Computed values

When ZnO (hexagonal, P63mc) with 6.25% Si occupancy on the Zn site (2.6×10²¹ cm⁻³) (non-SOC calculation, ordered array of neutral impurities, host at its undoped r2SCAN lattice constants) is calculated with TASK on r2SCAN geometries (remark: not checked against measurements), the change in VBM energy due to doping, with the host atom cores as reference is -0.048 eV, the VBM spectral weight is 67 %, the VBM weight on Si is 0.0 %, the EC(doped) − EC(undoped) with the host cores aligned is -0.481 eV, the remaining spectral weight at the bottom of the conduction band is 91 % and the projection of the CBM state onto Si is 3.1 %.
We ran r2SCAN+rVV10 on the AlN(10-10)-supported In_2 cluster (bare support) (unreacted on the surface) (remark: this method missed its lab check) and found that its energy of the heaped or upright form less the flat-lying form is 1.02 eV.
When the gas-phase dissociative ionization e⁻ + Sr(C5Me5) → Sr + C5Me5⁺ + 2 e⁻ is calculated with r2SCAN-D4//ωB97X-D3(BJ) (remark: not checked against measurements), the thermodynamic threshold energy at 0 K is 9.37 eV.
When gaseous InCl(NEt2)⁺ (singlet, cation of: chloro(diethylamido)indium) is calculated with ωB97X-D3(BJ) (remark: the ion is at best metastable), the In–Cl separation is 2.213 Å, the In–N separation is 1.933 Å and the chlorine–indium–nitrogen angle is 175 degrees.
We ran PBEsol ΔSCF on r2SCAN+rVV10 geometries on an O atom (in C2H6InO3; bonded to 2 O) of the adsorbed product of the step O-InMe2* + O3 → O-InMe(OOOMe)* (earlier: InMe3 binds at O-H and loses Me as CH4) on (101) surface of α-cristobalite SiO₂ with a single-silanol density of 4.9 nm⁻² (0.61 nm⁻² coverage) (remark: its lab check passed, but had no case like this; the product may have lower forms) and found that its O 1s BE (vs. E_vac of the adsorbate-free surface, one-point calibration to experiment) is 540.51 eV and its O 1s binding energy shift relative to the substrate peak is 2.57 eV.
When one Y atom on a freestanding ML h-BN membrane with a double-vacancy (DV) defect is calculated with r2SCAN+rVV10 (remark: this method missed its lab check), the binding energy at the global-minimum site with respect to the free atom, positive if bound is 8.51 eV, the energy at the top of the pass-through barrier, relative to the atom far from the sheet is -6.42 eV, the lowest-energy-site energy with respect to bulk yttrium is -4.17 eV, the saddle-point energy for Y permeation through the sheet, relative to bulk Y is -2.09 eV, the energy of the lowest-energy site referenced to the adatom on the pristine sheet is -7.89 eV and the energy relative to an adatom on the pristine sheet at the transition state for passing through is -5.81 eV.
We ran r2SCAN+rVV10 on a 5-layer stack of WSe2 in AbA CaC BcB CbC BaB stacking (sites labeled bottom to top, uppercase for anions and lowercase for cations) (remark: not checked against measurements) and found that its E_VBM(Γ) − E_vac (top side) is -5.088 eV, its wavefunction weight on layer 1 from the bottom at the valence band edge Ev is 13 %, its wavefunction weight on layer 2 from the bottom at the valence band edge Ev is 38 %, its wavefunction weight on layer 3 from the bottom at the valence band edge Ev is 31 %, its wavefunction weight on layer 4 from the bottom at the valence band edge Ev is 15 % and its wavefunction weight on layer 5 from the bottom at the valence band edge Ev is 3 %.
When the initial uptake of HfCl4 after the inhibitor acetic acid (100 Pa; a layer with a one-molecule gap in each cell wherever it stays) on bare Cu(111) vs. the (0001) face of β-Si₃N₄ with 6.0 OH and 6.0 NH per nm² (under 10 Pa of precursor) is calculated with transition-state theory on rev-vdW-DF2//r2SCAN+rVV10 (no better than guessing on published processes) (remark: this method missed its lab check on sticking probabilities; first steps on ideal surfaces, not a film's selectivity; the limits are for a further step that takes 1 s or no time; the slab has a lower form; this approach missed its lab check on selectivity; uptake on Cu(111) is rough; uptake on hydroxylated Si3N4 may be too low), the lower limit of log10 of the uptake rate on Cu(111) over that on hydroxylated Si₃N₄ at 150 °C is 0.0, the lower limit of log10 of the uptake rate on Cu(111) over that on hydroxylated Si₃N₄ at 350 °C is -3.3, the upper limit of log10 of the uptake rate on Cu(111) over that on hydroxylated Si₃N₄ at 150 °C is 9.2 and the upper limit of log10 of the uptake rate on Cu(111) over that on hydroxylated Si₃N₄ at 350 °C is 7.7.
We ran r2SCAN + SOC + Boltzmann transport with a constant mean free path on TaCr₂ (P6₃/mmc) (DFT-r2SCAN optimised crystal structure) (remark: not checked against measurements) and found that its relative resistivity change in a transverse magnetic field (orbital effect, averaged over three axes, B times mean free path of 100 T nm) is 1.2 %, its relative resistivity change in a transverse magnetic field (orbital effect, averaged over three axes, B times mean free path of 1000 T nm) is 30 %, its orbital LMR at B × MFP = 100 T nm (mean of three axes) is 0.21 % and its orbital LMR at B × MFP = 1000 T nm (mean of three axes) is 5.3 %.
When interstitial H in BN (F-43m) (charge 0, spin 1/2, about C3v symmetry, nucleus: N with 1 H at 1.05 Å and 3 B at 1.52 Å, 2.36 Å from the atom with the most spin) is calculated with r2SCAN on HSE06 geometries, the CQ(¹⁴N) is 0.35 MHz and the integrated spin magnetization in the atom's Voronoi volume is 0.160 electrons.
When an extra Ru atom in amorphous SiOₓ with x = 1.5 (mean over cells' lowest sites) is calculated with HSE06 on r2SCAN geometries (remark: not checked against measurements; the glass is a bond-switching model), the transition level ε(+2/+1) measured from the VBM is 0.15 eV, the transition level ε(+1/0) measured from the VBM is 0.85 eV and the transition level ε(0/−1) measured from the VBM is 3.01 eV.
We ran ωB97M-V/C-PCM//B3LYP-D4 on aqueous Ge–H oxidation of germanium, modeled as a GeH(GeH₃)₂-H cluster, with H₂O₂ as the oxidant (microsolvated by 2 additional waters, 1 mol/L etchant, concerted oxidation) (remark: this method missed its lab check; the change with temperature is unreliable; B3LYP-D4 and ωB97M-V disagree, so the saddle may be misplaced; probably too high, as this functional overestimates saddles with a long O-O bond; ωB97M-V's barriers for Ge and SiGe are far above those from measured etch rates) and found that its lg(k/s⁻¹) per bond from Eyring theory at 80 °C and c(etchant) = 1 mol/L is -13.3.